With r2SCAN+rVV10, we obtain for NbPdS3 in P2/m a D_calc of 5.16 g/cm^3, an energy above the lowest-energy combination of other phases of 61 meV/atom, a cohesive energy per atom of 4.96 eV/atom and a D(E_F) of 0.34 per eV per atom. Calculations on Mo₇C₂ in #139 with r2SCAN meta-GGA yield a D_calc of 9.44 g/cm^3, an energy above the lowest-energy combination of other phases of 183 meV/atom, a cohesive energy per atom of 5.98 eV/atom and a D(E_F) of 0.55 per eV per atom. Calculations on Ag2MgO2 in I-42d with r2SCAN meta-GGA yield a D_calc of 6.71 g/cm^3, an energy above the lowest-energy combination of other phases of 136 meV/atom and a cohesive energy per atom of 3.77 eV/atom. Calculations on ZnGe₂P₂ in #164 with r2SCAN+rVV10 yield a D_calc of 5.02 g/cm^3, an energy above the lowest-energy combination of other phases of 303 meV/atom, a cohesive energy per atom of 3.30 eV/atom and a D(E_F) of 0.18 per eV per atom. With r2SCAN meta-GGA, we obtain for RuScAg₂O₅ in #12 a D_calc of 6.01 g/cm^3, an energy above the lowest-energy combination of other phases of 44 meV/atom and a cohesive energy per atom of 4.87 eV/atom. With r2SCAN meta-GGA, we obtain for ZnAl₂Se₄ (zinc aluminum selenide) in #74 a D_calc of 5.00 g/cm^3, an energy above the lowest-energy combination of other phases of 208 meV/atom and a cohesive energy per atom of 3.46 eV/atom. Experimentally, ZnAl2Se4 (I-4) has a density of 4.37 g/cm³ (direct experimental density, not x-ray). With r2SCAN+U, we obtain for CrF in Pnma a D_calc of 4.15 g/cm^3 and an energy above the lowest-energy combination of other phases of 401 meV/atom. Calculations on calcite-type barium carbonate with r2SCAN meta-GGA yield a D_calc of 3.84 g/cm^3, an energy above the lowest-energy combination of other phases of 75 meV/atom and a cohesive energy per atom of 6.01 eV/atom. As measured, BaCO3 (Pnma) has a density of 4.3 g/cm³ (288 K). With r2SCAN meta-GGA, we obtain for Ge₃N₄ (germanium nitride) in #62 a D_calc of 5.51 g/cm^3 and a cohesive energy per atom of 4.46 eV/atom. Measurements on Ge3N4 (phase not stated) find a density of 5.25 g/cm³ (300 K). With r2SCAN meta-GGA, we obtain for Mo₂SnBa₂N₄ in #1 a D_calc of 5.74 g/cm^3, an energy above the lowest-energy combination of other phases of 72 meV/atom, a cohesive energy per atom of 4.95 eV/atom and a D(E_F) of 0.31 per eV per atom. With r2SCAN meta-GGA, we obtain for Ni₂CoB₃ in #63 a D_calc of 7.40 g/cm^3, an energy above the lowest-energy combination of other phases of 6 meV/atom, a cohesive energy per atom of 5.69 eV/atom and a D(E_F) of 0.33 per eV per atom. With r2SCAN+U, we obtain for LiNiO2 in Cc a D_calc of 4.78 g/cm^3. In experiments on LiNiO2 (layered, R-3m), the density is 4.7 g/cm³. Calculations on MgLa₂GeO₆ in #43 with r2SCAN meta-GGA yield a D_calc of 6.63 g/cm^3, an energy above the lowest-energy combination of other phases of 46 meV/atom and a cohesive energy per atom of 6.11 eV/atom. Calculations on PdB₃ in #2 with r2SCAN meta-GGA yield a D_calc of 6.17 g/cm^3, an energy above the lowest-energy combination of other phases of 54 meV/atom, a cohesive energy per atom of 5.72 eV/atom and a D(E_F) of 0.12 per eV per atom. With r2SCAN+rVV10, we obtain for InBrF₂ in #63 a D_calc of 4.41 g/cm^3, an energy above the lowest-energy combination of other phases of 72 meV/atom and a cohesive energy per atom of 3.63 eV/atom. Calculations on gamma-CuI in F-43m with r2SCAN+rVV10 yield a D_calc of 5.91 g/cm^3 and a cohesive energy per atom of 2.96 eV/atom. Experimentally, CuI (F-43m) has a density of 5.63 g/cm³ (298 K) and a cohesive energy of 123 kcal/mol, or 2.67 eV per atom. Calculations on Heusler ZnNi₂Ge with r2SCAN meta-GGA yield a D_calc of 8.99 g/cm^3, an energy above the lowest-energy combination of other phases of 49 meV/atom, a cohesive energy per atom of 3.87 eV/atom and a D(E_F) of 0.44 per eV per atom. With r2SCAN meta-GGA, we obtain for PdHf2O6 in Pbcn a D_calc of 8.82 g/cm^3, an energy above the lowest-energy combination of other phases of 71 meV/atom and a cohesive energy per atom of 6.38 eV/atom. With r2SCAN meta-GGA, we obtain for AlTi₂Ho in #65 a D_calc of 5.80 g/cm^3, an energy above the lowest-energy combination of other phases of 66 meV/atom and a D(E_F) of 0.93 per eV per atom. Calculations on Mn₆V₃C in #139 (no spin) with r2SCAN meta-GGA yield a D_calc of 7.61 g/cm^3, a cohesive energy per atom of 4.01 eV/atom and a D(E_F) of 0.977 per eV per atom. With r2SCAN meta-GGA, we obtain for SrCO₃ (strontium carbonate) in #171 a D_calc of 2.48 g/cm^3, an energy above the lowest-energy combination of other phases of 217 meV/atom and a cohesive energy per atom of 5.83 eV/atom. In experiments on SrCO3 (strontianite, Pnma), the density is 3.7 g/cm³. With r2SCAN meta-GGA, we obtain for Ga₄Mg₇ in #187 a D_calc of 3.39 g/cm^3, an energy above the lowest-energy combination of other phases of 12 meV/atom, a cohesive energy per atom of 2.27 eV/atom and a D(E_F) of 0.28 per eV per atom. With r2SCAN+rVV10, we obtain for Al₂S₃ (aluminium sulfide) in #160 (no spin) a D_calc of 2.56 g/cm^3 and a cohesive energy per atom of 4.58 eV/atom. Experimentally, Al2S3 (P61) has a cohesive energy of 4.59 eV per atom (heats of formation). Experimentally, Al2S3 (wurtzite) has a density of 2550 kg/m³. Calculations on TiPdO₂ in #51 with r2SCAN+U yield a D_calc of 6.24 g/cm^3 and an energy above the lowest-energy combination of other phases of 46 meV/atom.